Computed values

HoPt2In (P63/mmc, No. 194) by DFT-r2SCAN -> lightness (L*) 76, redness (a*) 2, yellowness (b*) 5, chroma C* 5